DFT results

compound & space group & case & theory & remark & total magnetic moment per atom [μ_B/atom] & experiment \\
\hline
B20 MnSi & P2_13 & (001) face, slab thickness = 6.8 Å & PBEsol & - & 0.88 & - \\
molysite (FeCl3) & R-3 & ultrathin sheet, 1-layer & HSE06 & not the ground state & 1.25 & - \\
MnCuZn2 & P4/mmm & (110) surface, 5.8 Å film & PBE & - & 0.80 & - \\
ordered FeSe0.5Te0.5 & P-6m2 & (11-20) face, slab thickness = 8.0 Å & PBE & - & 1.56 & - \\
Fe4Ni & C2/m & (100) face, slab thickness = 5.7 Å & PBE & - & 2.36 & - \\
Fe2CoNi & Cmcm & (001) face, slab thickness = 4.0 Å & r2SCAN & - & 2.12 & - \\
PrTiO3 & R-3c & - & PBE & - & 0.50 & PrTiO3 (phase not stated): saturation moment per atom = 0.1 μB (4.2 K, net moment of non-collinear magnetic structure, magnetization) \\
CoAu3 & Pm-3m & - & PBE & not the ground state & 0.46 & - \\